{"formula": "interfacial Sn in the Ru(0001)/Ti-TiN(111) coincidence interface (Ti-terminated TiN)", "case": "area per solute 1.01 nm², supercell with 16:13 surface cells, rotation angle 13.9°, in-plane strains in TiN of 0.3% and 0.3%", "xc": "DFT-r2SCAN", "remark": "not checked against measurements; an idealized interface, with no sites tried inside the TiN", "E_seg at the most favorable segregation site, relative to a substitutional site in bulk Ru (negative if bound) [eV]": -0.77}
{"formula": "Si-Si bond cleavage in Si(NH2)3-SiH3 by HF2⁻ in aqueous solution (Si-rich SiN_x cluster model)", "case": "3 added explicit waters, c(etchant) = 1 mol/L, associative path instead of the lowest path located", "xc": "r²SCAN-D4/SMD//B3LYP-D4", "remark": "this method missed its lab check", "Gibbs free energy barrier at 25 °C (largest rise from the reactants or any preceding minimum) [kJ/mol]": 80.9}
{"formula": "monoclinic ZrO2", "sg": "P21/c, #14", "case": "nearest-neighbor Si_Zr–F_i pair, charge -1, C1 symmetry, local vibrational mode: the 2nd highest of 4, mainly a stretch of O-Si", "xc": "HSE06 at r²SCAN's lattice", "remark": "its lab check passed, but had no case like this", "harmonic wavenumber [cm^-1]": 1047}
{"formula": "amorphous Al2O3 on amorphous In3GaZn2O8", "case": "Ga atom (bonded to 5 O at 1.85 to 2.14 Å; 3.0 Å from the defect's centre; 6.2 Å into the amorphous In3GaZn2O8 from the interface) at an O vacancy (charge +2; 6.8 Å into the amorphous In3GaZn2O8 from the interface) in a stack", "xc": "r²SCAN ΔSCF on HSE06 geometries", "remark": "atoms' shifts narrowly missed their lab check; one small model of the interface; includes a wider rearrangement of the stack; an unsure alignment", "ΔBE(Ga 2p) vs. the interior mean of defect-free amorphous In3GaZn2O8 [eV]": 0.18}
{"formula": "nitrogen dangling bond with three Ga neighbours plus an added Cl atom, near the interface of Si3N4 grown on the polar faces of Al0.25Ga0.75N", "case": "1.0 Å from the Si3N4/N-face Al0.25Ga0.75N(000-1) interface (interface 2), on the Al0.25Ga0.75N side", "xc": "DFT-HSE06", "remark": "one site in one model; the passivant also bonds to other atoms", "net magnetic moment (spin only) in charge state +1 [μB]": 1, "nearest-neighbor distance of the Cl atom, to N, charge state +1 [Å]": 1.728, "IAO charge of the Cl atom, charge state +1 [e]": 0.34, "maximum on-site spin moment from Hirshfeld partitioning, on N, charge state +1 [μB]": 0.68}
{"formula": "reaction HF + SiF3(CH2Cl) → CH3Cl + SiF4 in aqueous solution", "case": "undissociated species, c = 1 mol/L, pure H2O as implicit solvent only", "xc": "LC-ωPBE-D3(BJ)/SMD//B3LYP-D4", "remark": "checked against only a few measurements; the continuum hydrates HF too weakly", "reaction Gibbs energy Δ_rG at 25 °C [kJ/mol]": -116.0}
{"formula": "periclase (MgO)", "case": "Sn_Mg, charge +1, spin 1/2, about Oh symmetry, nucleus: O with 5 Mg at 2.07 to 2.16 Å and 1 Sn at 2.18 Å, 2.18 Å from the atom with the most spin, mean of 6 alike", "xc": "DFT-HSE06", "remark": "this charge is never the stable one", "¹⁷O A_iso [MHz]": -118, "axial component of the ¹⁷O hyperfine tensor, (A∥ − A_iso)/2 [MHz]": -14.3, "quadrupolar coupling constant χ of oxygen-17 [MHz]": -1.63, "asymmetry parameter of the electric-field-gradient (EFG) tensor": 0.00, "Voronoi atomic spin population ρ [electrons]": 0.092, "net s-electron spin within the atom's projector augmented-wave sphere [electrons]": 0.013}
{"formula": "sapphire (Al2O3)", "case": "nearest-neighbor C_O–Y_Al pair, charge -1, spin 1/2, about C1 symmetry, nucleus: O with 4 Al at 1.85 to 2.04 Å, 2.66 Å from the atom with the most spin", "xc": "r²SCAN on HSE06 geometries", "quadrupolar coupling constant χ of oxygen-17 [MHz]": 2.78, "Voronoi atomic spin population ρ [electrons]": 0.040}
{"formula": "Al1 Mo3", "sg": "Pm-3n, #223", "case": "Co diffusion via vacancies, on the Mo sublattice, in a pair with one Mo vacancy", "xc": "RPBE on r²SCAN geometries", "remark": "not checked against measurements", "vacancy–solute binding energy, positive for attraction [eV]": 0.40}
{"formula": "Ga1 Pt1 Sc1", "sg": "Pnma, #62", "xc": "PBEsol + Boltzmann transport", "remark": "the same calculation in r2SCAN missed its lab check", "ρ_ph along the a axis at 373 K [μΩ cm]": 29.5, "b-axis phonon-limited resistivity at 373 K [μΩ cm]": 34.6, "ρ_ph along the c axis at 373 K [μΩ cm]": 55.2, "directionally averaged electron-phonon resistivity at 373 K [μΩ cm]": 37.1}
{"formula": "H interstitial in an amorphous In-Ge mixed oxide (In:Ge = 5:1 by moles of metal)", "case": "mean over samples", "xc": "HSE06 (relaxed in HSE06) + transition-state theory with r²SCAN prefactors", "remark": "a learned potential made the glass; the activation energy is too high, to judge by measurements on In-Ga-Zn oxides", "E_a from an Arrhenius fit of the defect diffusivity over 100–400 °C, charge state +1 [eV]": 1.10}
{"formula": "SiO2(101) (α-cristobalite, 4.9 single silanols/nm²)", "case": "reaction O-InEt2* + H2O → O-InEt(OH)* + C2H6 (co-reactant's ligand exchange; following O-H* + InEt3 → O-InEt2* + C2H6; the grafted In is bonded to one O and one OH of the surface), computational cell spanning 1.63 nm^2", "xc": "transition-state theory on RPBE//r²SCAN+rVV10", "remark": "r2SCAN+rVV10 missed its lab check on barriers", "log10(k/s⁻¹) from the adsorbed state at 300 °C": 3.2, "log10(k/s⁻¹) from the adsorbed state at 400 °C": 4.5}
{"formula": "clean TiO2(110) surface of rutile", "case": "reaction AlMe3 → AlMe2* + Me* (dissociative adsorption), 1.15 nm² simulation cell", "xc": "HSE06-D3(BJ)//r²SCAN+rVV10", "remark": "r2SCAN+rVV10 missed its lab check on barriers; a barrierless path may exist; sensitive to the slab's thickness", "barrier height referenced to the adsorbed state [eV]": 0.07, "saddle-point energy relative to the separated reactants [eV]": -1.66}
{"formula": "ordered In0.5Al0.5P", "sg": "P-4m2, #115", "case": "B_i", "xc": "DFT-HSE06", "remark": "a lower state may be missing; a charge may not be stable; this method missed its lab check on levels", "spectral width of the emission at T = 300 K (h⁺ capture, initial q = 0) [eV]": 0.34}
{"formula": "Ge(100)-(2×1):H, one H per surface dimer atom", "case": "reaction Ge-H* + GaMe3 → Ge-GaMe2* + CH4 (ligand exchange on a hydrogen-ended surface), 1.28 nm² simulation cell", "xc": "transition-state theory on HSE06-D3(BJ)//r²SCAN+rVV10", "remark": "not checked against measurements", "log10 r (r in s⁻¹ per free site), from the gas phase at 1 Torr and 100 °C": -4.6, "log10 r (r in s⁻¹ per free site), from the gas phase at 1 Torr and 200 °C": -3.6, "log10 r (r in s⁻¹ per free site), from the gas phase at 1 Torr and 300 °C": -2.9, "log10 r (r in s⁻¹ per free site), from the gas phase at 1 Torr and 400 °C": -2.4, "log10(k/s⁻¹) from the adsorbed state at 100 °C": 0.1, "log10(k/s⁻¹) from the adsorbed state at 200 °C": 2.8}
{"formula": "Si2 Ti1", "sg": "Cmcm, #63", "case": "freestanding nanowire (growth direction [100], diameter 0.78 nm), wire stoichiometry Ti4Si8, 12 atoms in the 1D unit cell", "xc": "DFT-r2SCAN", "remark": "this method missed its lab check on elements' work functions; magnetic here, unlike the bulk, perhaps spuriously", "WF [eV]": 4.11}
{"formula": "β-Si3N4(0001) with 6.0 Si-H and 6.0 NH per nm²", "case": "O atom (bonded to Si of the surface; accepting an H bond from N) of reacted O3 (split into OH (with H from the slab, on Si), O (on Si) and O (on N)), θ = 0.67 nm⁻²", "xc": "r²SCAN ΔSCF on r²SCAN+rVV10 geometries", "remark": "not checked against measurements; other products may be lower; less sure, as electrons probably drifted into a level that the hole pulls down", "ΔBE(O 1s) relative to the O atom bonded to 2 O atoms in O3(g) [eV]": -14.00, "core-hole screening contribution to the O 1s shift relative to O bonded to 2 O in the gas-phase O3 molecule [eV]": -4.10}
{"formula": "zinc-blende ZnS", "sg": "F-43m", "case": "Ag on Zn's site, net spin 1 μB at charge 0 and 0 μB at charge -1", "xc": "HISS", "remark": "such values missed their lab check", "Franck–Condon shift d_FC in charge state 0, from the geometry of charge state -1 [eV]": 0.27, "S_HR in charge state 0, from the geometry of charge state -1": 11, "effective harmonic phonon energy of the q = 0 potential energy curve in the 0/-1 configuration coordinate diagram [meV]": 21, "Franck–Condon shift d_FC in charge state -1, from the geometry of charge state 0 [eV]": 0.31, "S_HR in charge state -1, from the geometry of charge state 0": 12, "effective harmonic phonon energy of the q = -1 potential energy curve in the 0/-1 configuration coordinate diagram [meV]": 23}
{"formula": "amorphous In-Ga-Zn-O (In:Ga:Zn = 3:2:1)", "case": "O vacancy with one H 3.4 Å away (charge 0; as H on metal; the missing O was bonded to 2 In and 2 Ga; the metals nearest to the vacant site are Ga at 1.9 Å, In at 2.0 Å, Zn at 2.2 Å, Ga at 2.9 Å and Zn at 3.7 Å)", "xc": "DFT-r2SCAN", "remark": "not checked against measurements; a learned potential made the glass; this form is never the stable one in HSE06", "root-mean-square width of the entire electron spin resonance spectrum arising from indium, gallium and hydrogen hyperfine interactions [mT]": 67.8, "overall ESR hyperfine broadening from In, Ga and H nuclei (standard deviation σ, single dominant nucleus excluded) [mT]": 38.7, "normalized participation ratio of the spin density (~170-atom cell)": 0.041}
{"formula": "O-site Cl in amorphous In-Ga mixed oxide ([In]:[Ga] = 2:1)", "case": "averaged over sites", "xc": "r²SCAN + transition-state theory", "remark": "a learned potential made the glass; not checked against measurements; a lower hop is often missed; one hop doesn't show how mobile it is", "log10 Γ for the lowest-barrier hop of Cl to another site, Γ in s⁻¹, q = +1, 100 °C": -9.1, "log10 Γ for the lowest-barrier hop of Cl to another site, Γ in s⁻¹, q = +1, 250 °C": -2.8, "log10 Γ for the lowest-barrier hop of Cl to another site, Γ in s⁻¹, q = +1, 400 °C": 0.7}
{"formula": "diamond (C)", "case": "nearest-neighbor Ge_C–Mg_C pair, spin-1/2 center with charge -1, near-Cs symmetry", "xc": "r²SCAN on HSE06 geometries", "integrated spin density summed over all C sites [electrons]": 0.97, "integrated spin density summed over all Ge sites [electrons]": 0.01, "integrated spin density summed over all Mg sites [electrons]": 0.02}
{"formula": "amorphous In-Zn mixed oxide with a molar In-to-Zn ratio of 5:1", "case": "O atom (bonded to 3 In; to 4 In without the defect; 2.29 Å from the defect) at an O vacancy (charge +2; the missing O was bonded to 4 In; nearest metals In at 2.4 Å, In at 2.4 Å, In at 2.6 Å, In at 2.7 Å and In at 3.6 Å)", "xc": "LAK on r²SCAN geometries", "remark": "such values missed their lab check; a learned potential made the glass", "¹⁷O quadrupole coupling constant (C_Q) [MHz]": 5.49}
{"formula": "bare InAs(110)", "case": "etch step *InBr2 + Br2(g) → *InBr2-Br + Br (on 1 As), where Br is shared with In (Br2 splitting its Br-Br bond; once the site has reacted with 2 Br2), 1.57 nm² cell", "xc": "transition-state theory on r²SCAN+rVV10", "remark": "not checked against measurements; a higher saddle may lie on the way; a lower path may exist; the saddle covers only a later part of the step; the saddle may be that of another motion", "log10(k/s⁻¹) from the start of the reaction path at 25 °C": 8.7, "log10(k/s⁻¹) from the start of the reaction path at 250 °C": 10.2, "log10(k/s⁻¹) from the start of the reaction path at 600 °C": 11.1}
{"formula": "the gas-phase protolysis SiH2ClOCH3 + CH3OH → SiH2(OCH3)2 + HCl", "xc": "r²SCAN-D4//ωB97X-D3(BJ)", "ΔH_r(T = 298 K) [kJ/mol]": -7.0}